Calculated properties

Within DFT (r2SCAN), a Si dangling bond with three Si back-bonds near the SiO2/Si0.75Ge0.25(001) interface, the Si0.75Ge0.25 strained to Si (0.8 Å into the Si0.75Ge0.25 from interface 2, total charge 0, reaction: Si-H + H2O → Si-OH + H2) (remark: one path at one site in one model; not checked against measurements) is found to have a forward energy barrier of 1.22 eV, a reverse barrier of 1.42 eV and a ΔE_rxn of -0.19 eV.

Within HISS, a C dangling bond (backed by three Si, a C adatom over a second-layer C) near the interface of nitrided SiO2 on the polar faces of 4H-SiC (0.5 Å into the amorphous SiO2 from interface 1, the Si face, (0001), of 4H-SiC against nitrided SiO2, total charge 0, reaction: C• + H2 → C-H + H) (remark: one path at one site in one model; the same calculation in HSE06 missed its lab check) is found to have a forward energy barrier of 0.40 eV, a reverse barrier of 0.53 eV and a ΔE_rxn of -0.14 eV.